Simulation summary

With r2SCAN+D3(BJ), we obtain for BeCdGeO4 [I-4, No. 82] a mean atomic volume of 11.9 Å³ per atom.

With HSEsol, we obtain for β-tungsten trioxide [Pbcn, No. 60] (-3% biaxial strain parallel to (001), zero out-of-plane strain) a calculated E_gap of 2.99 eV. As measured, WO3 (P21/c) has a band gap of 2.7 eV (n-type).

With MACE-MPA-0 (machine-learned potential), we obtain for ScWFe [Imma, No. 74] a mean atomic volume of 16.4 Å³ per atom.

With AK13, we obtain for CsAuSe2 [P4/mbm, No. 127] (under 0.5 GPa pressure) (remark: doubtful) an orientationally averaged effective hole mass (harmonic average) of 1.570 mₑ.

With PET-OMat-S (machine-learned potential), we obtain for V5MnFe4 [P4/mmm, No. 123] a softest optical mode frequency at q = 0 (negative if unstable) of 74.55 cm-1.

With HSE06, we obtain for AuBiOSe [P4/nmm, No. 129] a mean atomic volume of 18.9 Å³ per atom.

With G0W0+BSE, we obtain for HgPbF6 [R-3, No. 148] an E_b (lowest direct exciton) of 0.816 eV and a refractive index at λ = 589 nm from the Bethe–Salpeter equation of 1.670.

With sX-LDA, we obtain for InB3N4 [Cm, No. 8] a calculated E_gap of 1.02 eV.

Calculations on NaInO2 [R-3m] with PBEsol+D3(BJ) yield a mean atomic volume of 12.0 Å³ per atom.

With GGA-PBEsol, we obtain for ordered Hg0.4Cd0.6Te [R3m, No. 160] (+2% biaxial strain parallel to (11-20), zero out-of-plane strain) an energy relative to the unstrained structure of 7.203 meV/atom and an average in-plane stress (tensile positive) of 1.721 GPa.

Calculations on As4GeS8 [F-43m, No. 216] with r²SCAN yield a formation energy of -0.14 eV atom⁻¹.

With rSCAN, we obtain for V2S3 (vanadium(III) sulfide) [R-3c, No. 167] a calculated E_gap of 0.00 eV.